## monoclinic rubidium tin trichloride (P2_1/m), (100) face, 10.9 Å thick film
OFR2 results
surface energy: 0.15 J/m2

## tetragonal ZrGaSe (P4/nmm), (100) face, 5.5 Å thick film
DFT-LDA results
remark: doubtful: it includes the strain energy of another functional's geometry
surface energy: 1.61 J/m2

## tetragonal YOs2Si2 (I4/mmm), (100) face, 8.2 Å thick film
GGA-PBEsol results
surface energy: 2.66 J/m2

## orthorhombic Nb5Sn (Cmmm), (100) face, 9.2 Å thick film
HSE results
remark: doubtful: it includes the strain energy of another functional's geometry
surface energy: 2.20 J/m2

## tetragonal Y5RuAg4 (P4/mmm), (110) face, 9.9 Å thick film
HSE12s results
remark: doubtful: it includes the strain energy of another functional's geometry
surface energy: 1.12 J/m2

## tetragonal AgCu2PSe4 (I-42m), (100) face, 14.3 Å thick film
GGA-PBEsol results
surface energy: 0.45 J/m2

## tetragonal Ti2Pt2InBi (I-42d), (110) face, 4.4 Å thick film
MACE-MPA-0+D3(BJ) (machine-learned potential) results
surface energy: 1.46 J/m2

## Co5Ga6 (Immm), (001) surface, 6.0 Å film
SOGGA results
remark: doubtful: it includes the strain energy of another functional's geometry
surface energy: 1.86 J/m2

## orthorhombic TiV5W6 (Immm), (001) face, 13.0 Å thick film
r²SCAN+SOC results
remark: doubtful: it includes the strain energy of another functional's geometry
surface energy: 3.12 J/m2

## NaCoF3 (Pnma), (100) surface, 8.4 Å film
GGA-PBEsol results
remark: not the ground state
surface energy: 0.52 J/m2

## tetragonal MoIr2 (I4_1/amd), (001) face, 5.8 Å thick film
r²SCAN results
surface energy: 3.64 J/m2

## tetragonal TiTa4Nb5 (P4/mmm), (101) face, 9.6 Å thick film
r²SCAN results
surface energy: 2.47 J/m2

## orthorhombic SrInSn4 (Immm), (010) face, 14.0 Å thick film
PET-OMAD-S (machine-learned potential) results
surface energy: 0.66 J/m2

## rhombohedral Ti3InS6 (R-3), (11-20) face, 8.7 Å thick film
HSE results
remark: doubtful: it includes the strain energy of another functional's geometry
surface energy: 0.36 J/m2

## trigonal CsCaSbBr6 (P312), (11-20) face, 11.0 Å thick film
GGA-PBEsol results
surface energy: 0.18 J/m2

## orthorhombic Ni5In (Cmmm), (100) face, 7.3 Å thick film
GGA-PBEsol results
surface energy: 2.13 J/m2

## orthorhombic TiRu3P2 (Pmc2_1), (010) face, 20.4 Å thick film
PET-MAD-S 1.6 (machine-learned potential) results
surface energy: 2.42 J/m2

## CaLa2ThN4 (I4/mmm), (100) surface, 10.2 Å film
GGA-PBEsol results
surface energy: 0.67 J/m2

## orthorhombic Cu2HgGeSe2Te2 (Fmm2), (110) face, 11.9 Å thick film
DFT-LDA results
remark: doubtful: it includes the strain energy of another functional's geometry
surface energy: 0.76 J/m2

## trigonal Ga3As2Sb (P31m), (10-10) face, 6.2 Å thick film
PET-MAD-S 1.6 (machine-learned potential) results
surface energy: 0.57 J/m2

## PtSbAs (P21/c), (110) surface, 8.8 Å film
r²SCAN+SOC results
remark: doubtful: it includes the strain energy of another functional's geometry
surface energy: 1.26 J/m2

## monoclinic CdZnSeTe (Cc), (010) face, 17.2 Å thick film
Stillinger-Weber (force field) results
surface energy: 0.75 J/m2

## orthorhombic Mo3CoNi2Si3 (Imm2), (010) face, 6.1 Å thick film
PET-OMat-S (machine-learned potential) results
surface energy: 1.78 J/m2

## tetragonal magnesium selenate (I-4), (100) face, 10.8 Å thick film
vdW-DF3-opt1 results
remark: doubtful: it includes the strain energy of another functional's geometry
surface energy: 0.42 J/m2

## orthorhombic Mn2Fe3Al3 (Immm), (010) face, 9.9 Å thick film
MACE-MPA-0 (machine-learned potential) results
surface energy: 1.91 J/m2

## tetragonal Hf5CuZn4 (P4/mmm), (110) face, 9.2 Å thick film
r²SCAN results
surface energy: 1.93 J/m2

## orthorhombic SrAu2SiSe4 (I222), (100) face, 16.4 Å thick film
SCAN+rVV10 results
remark: doubtful: it includes the strain energy of another functional's geometry
surface energy: 0.53 J/m2

## monoclinic ordered Ga0.4Al0.6As (Cm), (010) face, 8.0 Å thick film
r²SCAN+D3(BJ) results
surface energy: 0.94 J/m2

## cubic MgTi4O8 (F-43m), (001) face, 12.6 Å thick film
GGA-PBEsol results
surface energy: 0.70 J/m2

## orthorhombic Hf2CuSi4 (Cmcm), (001) face, 3.6 Å thick film
PET-OMAD-S (machine-learned potential) results
surface energy: 1.86 J/m2

## monoclinic Pt5Ni7 (C2/m), (001) face, 11.0 Å thick film
GGA-PBEsol results
surface energy: 2.52 J/m2

## NbMo4Cr (P4/mmm), (101) surface, 11.8 Å film
vdW-DF3-opt1 results
remark: doubtful: it includes the strain energy of another functional's geometry
surface energy: 3.30 J/m2